{"formula": "Mn3 Ni2", "sg": "P4/mmm", "case": "(101) facet, 10.8-Å-thick slab", "xc": "hybrid DFT (HSE06)", "DOS near EF (about ±0.2 eV) [states/eV per atom]": 0.197, "degree of spin polarisation around EF [%]": 18.74, "largest atomic spin magnetic moment [Bohr magnetons]": 4.389}
{"formula": "Ge1 Ni1 O3", "sg": "R-3", "xc": "DFT (PBEsol)", "enthalpy of formation [eV per atom]": -1.29}
{"formula": "L12 TaCo3", "case": "Ag_Co, 1 of 24 replaced", "xc": "DFT (r2SCAN)", "lattice parameter a [Å]": 3.622, "avg. dopant–NN distance (12 neighbors) [Å]": 2.623, "relative change in volume per atom [%]": 1.805}
{"formula": "Mo1 Pt1", "sg": "P4/mmm", "case": "(101) facet, 4.5-Å-thick slab", "xc": "DFT (r2SCAN)", "electron work function [eV]": 5.06}
{"formula": "NpOSe", "sg": "P4/nmm", "case": "neutral Se vacancy, 24-atom cell", "xc": "HSEsol", "M_tot per cell [Bohr magnetons]": 26, "largest atomic spin magnetic moment [Bohr magnetons]": 3.139}
{"formula": "Au4 La1 Mg2 Zn1", "sg": "R-3m", "case": "(11-20) facet, 6.8-Å-thick slab", "xc": "r2SCAN+D3(BJ)-ATM", "electron work function [eV]": 3.89}
{"formula": "AlB2-type TiB2", "sg": "P6/mmm", "case": "Pb substituting for Ti, 12.5% Pb", "xc": "DFT (r2SCAN)", "DOS near EF (about ±0.4 eV) [states/eV per atom]": 0.215}
{"formula": "La6 P1 S5", "sg": "C2/m", "xc": "DFT (r2SCAN)", "DOS near EF (about ±0.4 eV) [states/eV per atom]": 0.496}
{"formula": "In4 Mg1 Ni2", "sg": "R-3m", "case": "(10-11) facet, 3.7-Å-thick slab", "xc": "DFT (r2SCAN)", "electron work function [eV]": 4.09}
{"formula": "Al1 In1 Mg4 Pt2", "sg": "P-6m2", "case": "(11-20) facet, 6.7-Å-thick slab", "xc": "DFT (PBEsol)", "surface formation energy [J/m^2]": 1.12}
{"formula": "Sn2 Ta1", "sg": "I4/mcm", "xc": "PET-OMat-S (machine-learned potential)", "elastic constant C44 [GPa]": 39.19, "ν (Hill average)": 0.262, "aggregate compressional wave velocity VP [km/s]": 3.931, "transverse sound velocity vt of the polycrystalline aggregate [km/s]": 2.232, "θD from elastic constants [K]": 260.4}
{"formula": "ordered Si0.5Ge0.5", "sg": "Pnnm", "xc": "DFT (PBEsol)", "enthalpy of formation [eV per atom]": 0.02}